Task: estimate the r2SCAN+rVV10 result for the reaction Ru(PhEt)(Et-chd) → Ru(PhEt)* + Et-chd* (Ru(PhEt)(Et-chd) = (1-ethyl-1,4-cyclohexadiene)(ethylbenzene)ruthenium) at a full inhibitor layer of (dimethylamino)trimethylsilane (bound by SiMe3(NMe2) → SiC5H14N* + ½ H2; 1.9 per nm²) on bare Ru(0001) (1.57 nm² cell) (remark: not checked against measurements; from a constrained structure, not a true saddle; the inhibitors move aside, over an unknown barrier).
Answer: ETS relative to the separated reactants 2.04 eV, barrier height measured from the adsorbed state 2.37 eV and ΔE‡ shift of the TS level by the inhibitor (inhibited − uninhibited, best site on each) 4.15 eV

Task: estimate the HSE06-D3(BJ)//r2SCAN+rVV10 result for the reaction O-[C3H9Si]* + Ir(acac)3 → O-Ir(acac)2* + [C3H9Si]acac (Ir(acac)3 = tris(acetylacetonato)iridium) at a full inhibitor layer of (dimethylamino)trimethylsilane (bound by SiMe3(NMe2) + H* → SiC3H9* + C2H7N; 2.8 per nm²) on OH-terminated amorphous SiO2 (4.1 OH nm⁻²) (1.45 nm² cell) (remark: not checked against measurements; from a constrained structure, not a true saddle; one patch of a glass that a learned potential made; the slab has a lower form).
Answer: ETS relative to the separated reactants 4.42 eV

Q: What does r2SCAN+rVV10 give for the reaction RuCpEt(CO)2 → RuC9H10O2* (in which the surface's Si-N bond parts; RuCpEt(CO)2 = dicarbonyl(cyclopentadienyl)(ethyl)ruthenium) at a full inhibitor layer of acetic acid (bound by AcOH + NH2* → C2H3O2* + NH3; 4.3 per nm²), less one molecule per cell, on NH2/NH-terminated amorphous Si3N4 (4.3 NH2/nm², 4.3 NH/nm²) (1.16 nm² cell) (remark: not checked against measurements; its edge-sharing tetrahedra may be unusually reactive; one patch of a glass that a learned potential made; the slab has a lower form)?
A: The ETS relative to the separated reactants is 0.60 eV, the barrier height measured from the adsorbed state is 1.46 eV, the ΔE‡ shift of the TS level by the inhibitor (inhibited − uninhibited, best site on each) is 0.24 eV and the E(adsorbed products) − E(separated reactants) is -0.85 eV.

Task: estimate the r2SCAN+rVV10 result for the reaction Ru(tmm)(CO)3 → C7H5O3Ru* + H* (by C-H scission; Ru(tmm)(CO)3 = tricarbonyl(trimethylenemethane)ruthenium) at a full inhibitor layer of butanal (bound by butanal → C4H7O* + ½ H2; 4.0 per nm²), less one molecule per cell, on W(110) (clean surface) (1.48 nm² cell) (remark: not checked against measurements; the inhibitors move aside, over an unknown barrier; the top may be a constrained point on the way into the layer).
Answer: ETS relative to the separated reactants 0.37 eV and ΔE‡ shift of the TS level by the inhibitor (inhibited − uninhibited, best site on each) 6.15 eV